DFT results

With r2SCAN+rVV10, we obtain for orthorhombic YLa3Sb2 (Immm, No. 71) a logarithmic volume derivative of the magnetic moment of 2.55 and a hydrostatic bulk modulus of 55.1 GPa.
With r2SCAN meta-GGA, we obtain for Y2ZnAl (Fm-3m) a mean Bader charge on yttrium atoms of 1.41 e, a mean Bader charge on zinc atoms of -1.17 e and a mean Bader charge on aluminum atoms of -1.65 e.
With r2SCAN+rVV10, we obtain for monoclinic AuAg2SbTe4 (P2/m, No. 10) a Re(ε) at 633 nm of 1.2 and an imaginary part of the dielectric constant at a wavelength of 633 nm of 27.
With r2SCAN meta-GGA, we obtain for monoclinic PdNi3Ti2ZrAs4 (Pm, No. 6) a distance between the nearest nickel and arsenic atoms of 2.31 Å, a distance between the nearest palladium and arsenic atoms of 2.49 Å, a distance between the nearest titanium and arsenic atoms of 2.51 Å and a distance between the nearest zirconium and arsenic atoms of 2.72 Å.
Calculations on monoclinic Bi2CeCs3Se6 (C2/m, No. 12) with r2SCAN+rVV10 yield an effective mass of electrons of 0.80 m_0.
Calculations on Na2Ce2USe6 (C2/m) with HSE06 hybrid DFT yield a calculated band-gap energy of 2.4 eV.
With r2SCAN meta-GGA, we obtain for tetragonal AgLi2PO4 (I-42m, No. 121) a V/N of 11 Å^3/atom.
With r2SCAN meta-GGA, we obtain for hexagonal Zn4ZrLa (P6/mmm, No. 191) an imaginary part of the interband dielectric function at 3 eV of 10 and an imaginary part of the interband dielectric function at 5 eV of 11.
Calculations on tetragonal Ir3NiCa2Si4 (P-4m2, No. 115) with r2SCAN meta-GGA yield a mean Bader charge on calcium atoms of 1.42 e, a mean Bader charge on nickel atoms of -0.27 e, a mean Bader charge on iridium atoms of -2.17 e and a mean Bader charge on silicon atoms of 0.98 e.
Calculations on tetragonal CrMo6W (P4/mmm, No. 123) with r2SCAN meta-GGA yield a magnetic polarization J of 0.037 T and a spin polarization at E_F of -14 %.
With r2SCAN+rVV10, we obtain for tetragonal BiAg2GeTe4 (I-42m, No. 121) a formation enthalpy of 0.0 eV/atom.
With r2SCAN meta-GGA, we obtain for B2 NiTi (Pm-3m, No. 221) a density of states at the Fermi level of 1.23 per eV per atom.